Simulation summary

amorphous GaZnO_x (Ga/Zn = 1/1), O atom (neighbours Ga at 1.89 Å (which has 5 O), Ga at 1.91 Å (5 O), Zn at 2.09 Å (4 O), Zn at 2.32 Å (5 O); 3.71 Å from the defect) at an O vacancy (charge +2; the missing O was bonded to 1 Ga and 3 Zn; nearest metals Ga at 2.1 Å, Zn at 2.7 Å, Zn at 2.8 Å, Zn at 2.9 Å and Ga at 3.2 Å) by r²SCAN with half a core hole (remark: such values missed their lab check; a learned potential made the glass; includes a lasting rearrangement of the glass) -> O K-edge XANES onset shift (same atom, with defect minus without) -0.02 eV, centre-of-gravity shift of the O K-edge absorption spectrum with respect to the same atom in the defect-free cell -0.08 eV
amorphous Ga-Zn oxide (Ga:Zn = 5:1), O atom (of a hydroxyl; neighbours Ga at 1.91 Å (which has 4 O), Ga at 1.94 Å (5 O); H at 0.970 Å; 0.97 Å from the defect) at interstitial H (charge +1; as a hydroxyl; nearest metals Ga at 2.4 Å, Ga at 2.5 Å, Ga at 2.9 Å, Ga at 3.0 Å and Ga at 3.0 Å) by r²SCAN with a full core hole (remark: such values missed their lab check; a learned potential made the glass) -> O K-edge XANES onset shift (same atom, with defect minus without) 1.69 eV, centre-of-gravity shift of the O K-edge absorption spectrum with respect to the same atom in the defect-free cell 1.09 eV
amorphous In-Zn oxide (In:Zn = 2:1), O atom (neighbours In at 2.10 Å (which has 4 O), In at 2.11 Å (5 O), In at 2.17 Å (5 O); 1.89 Å from the defect) at an O vacancy (charge +2; the missing O was bonded to 2 In and 1 Zn; nearest metals In at 2.4 Å, Zn at 2.6 Å, In at 2.8 Å, In at 3.0 Å and In at 3.1 Å) by LAK with a full core hole on r²SCAN geometries (remark: such values missed their lab check; a learned potential made the glass) -> O K-edge XANES onset shift (same atom, with defect minus without) -0.34 eV, centre-of-gravity shift of the O K-edge absorption spectrum with respect to the same atom in the defect-free cell 0.02 eV
amorphous InGaO_x (In/Ga = 1/2), O atom (neighbours Ga at 1.84 Å (which has 4 O), In at 2.03 Å (4 O), In at 2.23 Å (4 O); 3.54 Å from the defect) at an O vacancy (charge 0; the missing O was bonded to 1 In and 2 Ga; nearest metals In at 1.6 Å, Ga at 1.7 Å, Ga at 2.4 Å, Ga at 3.2 Å and Ga at 3.7 Å) by r²SCAN with half a core hole (remark: such values missed their lab check; a learned potential made the glass) -> O K-edge XANES onset shift (same atom, with defect minus without) -0.52 eV, centre-of-gravity shift of the O K-edge absorption spectrum with respect to the same atom in the defect-free cell -0.08 eV